Computed values

BaSrPdPtH8 (space group Cm) | DFT-r2SCAN | electron effective mass: 0.35 m_0
LaZrN2 (space group R-3m, no. 166) | MS0 | near-Fermi-level density of states (DOS, window half-width ≈ 0.2 eV): 0.257 states/eV per atom | Fermi velocity averaged over the Fermi surface: 7.550 10⁵ m/s
YNi2Si2 (space group I4/mmm, no. 139), -1% biaxial strain in the (110) plane | PET-OMAD-S (machine-learned potential) | elastic strain energy: 1.720 meV per atom | half-trace of the in-plane stress tensor (compression negative): -1.988 GPa
Sr5MgSe4S2 (space group C2/m, no. 12) | DFT-PBEsol | average high-frequency dielectric constant: 5.441 | directionally averaged long-wavelength refractive index: 2.333